DFT results

[HSE06] CdBa2As2 (Ibam): computed E_gap = 1.26 eV
[r²SCANh] Tl2HfTeO6 (Fm-3m): computed E_gap = 2.02 eV
[HSE06] InCs2AsI6 (Fm-3m): computed E_gap = 0.00 eV
[r²SCAN] RuPaSb (F-43m): computed E_gap = 0.30 eV
[r²SCAN] Rh2NdSi2 (I4/mmm) (remark: 4f levels left out): computed E_gap = 0.00 eV
[r²SCAN] MnTi2Si2 (Immm): computed E_gap = 0.00 eV
[HSE06] AgRb2P (Cmcm): computed E_gap = 1.79 eV
[HSE06] Zr2MgN2Se2 (R-3m): computed E_gap = 1.79 eV
[DD-r²SCANH with spin-orbit coupling] Cd2BiNaSe4 (P-3m1): computed E_gap = 1.45 eV
[HSEsol] AlLiSiS4 (I-4): computed E_gap = 4.09 eV
[HSE06] VBr5 (C2/m): computed E_gap = 1.31 eV
[r²SCAN+rVV10] RuCl2F (Immm): computed E_gap = 0.00 eV